First-principles data

r²SCAN + SOC gives MnGeON (P4/nmm) a magnetocrystalline anisotropy energy per unit volume of 1.45 MJ/m³ and a magnetocrystalline anisotropy energy of 0.49 meV per magnetic atom.
r²SCAN+rVV10 predicts that ScSe2S (Cmcm) has a NN Sc–S separation of 2.62 Å and a Se–Se nearest-neighbor distance of 2.65 Å.
r2SCAN meta-GGA predicts that Sc5Pd2In4 (Pbam) has a volume of 20.8 A^3/atom.
r2SCAN meta-GGA predicts that RuPd4Al5 (P4/mmm) has a R at λ = 450 nm of 30 %, a R at λ = 550 nm of 53 %, a R at λ = 633 nm of 66 % and a R at λ = 650 nm of 67 %.
r2SCAN meta-GGA gives LaY (R3m) a saturation magnetization of 0.025 T and a spin polarization at the Fermi level of -14 %.
r2SCAN meta-GGA gives NbNi4Zn3 (R-3m) an unscreened plasma frequency of 3.63 eV, an rms electron group velocity at E_F of 3.16 ×10⁵ m/s, a resistivity–mean free path product (ρλ) of 13.3 ×10⁻¹⁶ Ω m², a min. plasma freq. of 3.54 eV, a largest principal value of ω_p of 3.67 eV and a best-axis ρλ of 12.5 ×10⁻¹⁶ Ω m².
r2SCAN meta-GGA predicts that Mg8AgZn2 (Immm) has a mean Mg Bader volume of 8.5 Å³, a mean Ag Bader volume of 55.5 Å³ and a mean Zn Bader volume of 47.4 Å³.
HSE06 hybrid DFT predicts that BaCeAu2Sn2 (P-3m1) has a calculated band gap of 0.00 eV.
r²SCAN shifted to the HSE06 gap + SOC gives K4MgU3O12 (Im-3m) a RI (long-wavelength limit) of 1.98, a high-frequency relative permittivity of 3.91, a real part of the complex refractive index at 589 nm of 2.03, an Abbe number (ν_d) of 23, a threshold energy for direct absorption of 1 per micrometer of 3.60 eV and a calculated absorption onset energy minus bandgap of 0.11 eV.
r2SCAN meta-GGA predicts that Mg3IrPd2In3 (P-62m) has an interband part of Im ε(ω) at a photon energy of 0.5 eV of 64, an interband part of Im ε(ω) at a photon energy of 0.75 eV of 45, an interband part of Im ε(ω) at a photon energy of 1 eV of 36, an interband part of Im ε(ω) at a photon energy of 1.25 eV of 24, an interband part of Im ε(ω) at a photon energy of 1.5 eV of 25 and an interband part of Im ε(ω) at a photon energy of 2 eV of 13.
r2SCAN meta-GGA gives Nb2Mn21B6 (Fm-3m) an absolute value of the nuclear quadrupole coupling constant of boron of 0.453 MHz and a highest-frequency B NQR line of 0.229 MHz.
r²SCAN+rVV10 predicts that Ba2CuZrSe5 (Cmc2_1) has a Cu-site V_zz of -2.66 ×10²¹ V/m², an EFG asymmetry parameter η at the Cu site of 0.28, an absolute value of the nuclear quadrupole coupling constant of copper of 14.1 MHz, a highest-frequency Cu NQR line of 7.16 MHz, a Zr-site V_zz of -5.98 ×10²¹ V/m² and an EFG asymmetry parameter η at the Zr site of 0.35.